compound & symmetry & case & theory & remark & result \\
\hline
an α-In2Se3-type monolayer of In2O3 & - & in a form with sixfold metals and the middle anion centred (AbCaB), on the polar form's lattice & DFT-LDA & not checked against measurements & energy relative to the polar form -331.53 meV per 5-atom cell \\
RhAl (rhodium aluminide) & Pm$\bar{3}$m & Os impurity, Δμ$_{i}$ ≤ 0 and vacancy E$_{f}$ ≥ 0 as the only bounds on the rich limits, no limits from other compounds & r2SCAN meta-GGA & this method missed its lab check; this route is in doubt & equilibrium activation energy of diffusion by Al vacancies, from its most stable site (Rh-rich) 3.61 eV; equilibrium activation energy of diffusion by Al vacancies, from its most stable site (Al-rich) 8.96 eV \\
defect-free freestanding 1H-WSe$_{2}$ monolayer with one Br atom on it & - & at its landing spot on the sheet & rev-vdW-DF2 on r2SCAN+rVV10 geometries & - & net spin moment 1 μB \\
HfO2 & Pca21 & F on O's site next to Si on Hf's site, charge 0, spin 1/2, on the O site with 3 Hf at a mean 2.10 Å, about C1 symmetry, nucleus: F with 2 Hf at 2.07 to 2.17 Å, part of the defect, 2.63 Å from the atom with the most spin & HSE06 hybrid DFT & this charge is never the stable one; the electron may be partly the host's own & net spin on the atom (in its Voronoi cell) 0.040 electrons; net s spin on the atom (in its PAW sphere) 0.002 electrons; net p spin on the atom (in its PAW sphere) 0.011 electrons \\
pair of neutral Os and Tl atoms in vacuum & - & lowest-energy electronic solution found, head-on encounter, energy as E$_{CM}$ & scalar-relativistic Hartree-Fock & not checked against measurements & distance of closest approach (at 300 eV) 1.038 Å; distance of closest approach (at 1000 eV) 0.789 Å; distance of closest approach (at 3000 eV) 0.594 Å \\
monoclinic zirconia & P2$_{1}$/c & tantalum dopant on a zirconium site complexed with an aluminum dopant on a zirconium site (Ta$_\text{Zr}$–Al$_\text{Zr}$), lowest-energy configuration for each charge state & HSE06 hybrid DFT & not checked against measurements & relaxation volume (charge 0) -9.1 Å³; slope of the formation energy with tensile biaxial strain in the (001) plane (charge 0) 257 meV/%; slope of the formation energy with tensile strain under uniaxial stress along [100] (charge 0) 62 meV/% \\
bare Ir(111) following oxygen adsorption, 23.6 × 10¹⁴ cm⁻² O added & - & removal of one surface atom as IrO2(g), simulation cell with a 0.76 nm² cross-section parallel to the surface & rev-vdW-DF2//r2SCAN+rVV10 & not checked against measurements; a rebuilt layer, which a real surface needn't reach; an upper bound; r2SCAN+rVV10's magnetism here may be an artefact & removal energy (at the easiest site found, with any ligands taken from the surface) 4.59 eV \\
bare TiO$_{2}$ rutile (110) surface & - & Cl atom (bonded to Ti of the surface) of reacted MoO2Cl2 (split into ClMoO2 (on O and Ti) and Cl (on Ti)), adsorbed at a surface density of 0.87 × 10¹⁴ per cm² & r2SCAN ΔSCF on r2SCAN+rVV10 geometries & not checked against measurements; other products may be lower & core-level Cl 2p3/2 binding-energy shift (relative to Cl bonded to Mo in gaseous MoO2Cl2) -2.62 eV; initial-state part of the Cl 2p3/2 shift (relative to Cl bonded to Mo in gaseous MoO2Cl2) -0.96 eV; final-state (screening) part of the Cl 2p3/2 shift (relative to Cl bonded to Mo in gaseous MoO2Cl2) -1.66 eV \\
perovskite KNbO3 & - & (110) film at +2% biaxial strain, space group Cm & r2SCAN+rVV10 & not checked against measurements; functionals give different space groups; one mode may be slightly unstable & calculated band gap 2.65 eV \\
antiparallel bilayer in AbC BaC stacking made of CdI$_{2}$-type ZnBr$_{2}$ lying on SnSe$_{2}$ & - & site order bottom to top, uppercase = anion, coherently strained layers & optB86b-vdW & not checked against measurements; sensitive to the choice of valence shells & energy relative to AbC AcB stacking 2.35 meV per unit cell; interlayer spacing between the facing atomic planes 3.184 Å \\
Al2O3 on Al0.25Ga0.75N(0001) & - & N atom (bonded to 3 Al at 1.81 to 1.82 Å; 0.0 Å from the defect's centre; 1.3 Å into the Al0.25Ga0.75N from the interface at the N face (000-1) of Al0.25Ga0.75N) at an N dangling bond (backed by three Al) (charge -1; 1.3 Å into the Al0.25Ga0.75N from the interface at the N face (000-1) of Al0.25Ga0.75N) in a stack & PBEsol ΔSCF on HSE06 geometries & atoms' shifts narrowly missed their lab check; one small model of the interface; the glass has partly ordered & core-level N 1s binding-energy shift (relative to the mean line inside the Al0.25Ga0.75N without the defect) -2.02 eV; initial-state part of the N 1s shift (relative to the mean line inside the Al0.25Ga0.75N without the defect) -2.35 eV; final-state (screening) part of the N 1s shift (relative to the mean line inside the Al0.25Ga0.75N without the defect) 0.33 eV \\
N vacancy near the interface of a SiO$_{2}$ layer on the polar faces of GaN & - & 3.9 Å into the GaN from interface 1, the Ga face, (0001), of GaN against SiO2, total charge +1, reaction: the N vacancy + H2 → 2 H on its cations & HSE06 + transition-state theory with a kT/h prefactor & one path at one site in one model; the H2 is bound to the site; the products have a lower arrangement; not checked against measurements & log10 of the zero-point-corrected reverse rate per second (at 125 °C) -11.3; log10 of the zero-point-corrected reverse rate per second (at 400 °C) -1.2 \\
pre-reaction complex of the gas-phase ligand exchange GaH(CH$_{3}$)$_{2}$ + AlH$_{3}$ → GaH$_{2}$(CH$_{3}$) + AlH$_{2}$(CH$_{3}$) & - & singlet state & r2SCAN-D4//ωB97X-D3(BJ) & not checked against measurements & enthalpy at 298 K relative to the separated reactants -138.4 kJ/mol \\
gas-phase reaction TaCl3(NMe2)2 → TaCl3(NMe2) + NMe2 & - & - & a collision-limit estimate on ωB97M-V//PBE0-D3(BJ) & not checked against measurements & log10 of an upper bound on the high-pressure rate constant in s⁻¹ (400 °C) -2.6 \\
In-Zn-O in the amorphous phase (In:Zn at. ratio 1:1) & - & In atom (bonded to 6 O at 2.13 to 2.27 Å), undefected host, quenched structure no. 6 & r2SCAN meta-GGA & such values missed their lab check, which had only other elements; a learned potential made the glass & quadrupole coupling C_Q of ¹¹⁵In -82 MHz; field-gradient asymmetry η 0.62 \\
CaO (calcium oxide) & Fm$\bar{3}$m & tensile loading in the [111] direction, uniaxial stress state & r2SCAN meta-GGA & not checked against measurements; approximate; only a few wavevectors were tested & true stress at the first instability (by a soft phonon) 34.8 GPa; engineering tensile strain at the first instability 17.5 % \\